{"compound": "Cu3VTe4", "space_group": "P-43m", "system": "Ni on Cu's site", "method": "the study of a defect (r2SCAN, along one configuration coordinate)", "room-temperature width of the acceptor's emission band [eV]": 0.13}
{"compound": "CuZn₂GaTe₄", "space_group": "I4̄2m, no. 121", "method": "HSE", "net moment [μB/atom]": 0.00}
{"compound": "Hf2NbIn", "space_group": "Cmcm", "system": "(110) surface", "method": "r²SCAN", "adsorption energy of whole H2O in r2SCAN [eV]": -1.02}
{"compound": "GeAs₄Te₇", "space_group": "P3̄m1, no. 164", "method": "HSE", "theoretical band gap [eV]": 0.38}
{"compound": "Ag₂GeSeS₂", "space_group": "Cmc2₁, no. 36", "system": "neutral missing Ag atom (VAg)", "method": "r²SCAN", "change of the net moment by a vacancy [μB]": 0.00}
{"compound": "RbMo₃Te₃", "space_group": "P6₃/m, no. 176", "method": "r²SCAN", "energy of formation [eV/atom]": -0.60}
{"compound": "CaSc₂Rh₄Ge₃", "space_group": "P4̄m2, no. 115", "method": "r²SCAN", "volume [Å³/atom]": 17.8}
{"compound": "Zn₁₆RuSi₁₅O₄₈", "space_group": "P1, no. 1", "method": "r²SCAN", "density [g/cm³]": 4.35, "energy above competing phases [meV/atom]": 65, "cohesive energy [eV/atom]": 5.31}
{"compound": "La₃Si₂O(111) surface", "space_group": "Cmmm, no. 65", "method": "r2SCAN+rVV10", "surface energy [J/m2]": 0.80}
{"compound": "NiAsO₃", "space_group": "R3̄, no. 148", "method": "r2SCAN+U", "volume [Å³/atom]": 11.4}
{"compound": "Y6MoO12", "space_group": "R-3", "method": "HSE", "theoretical least direct gap [eV]": 3.91, "theoretical band gap with spin-orbit coupling [eV]": 3.83, "density [g/cm³]": 5.36, "energy above competing phases [meV/atom]": 5}
{"compound": "sulvanite copper tantalum sulfide(100) surface", "method": "r²SCAN", "adsorption energy of whole H2 in r2SCAN [eV]": -0.72}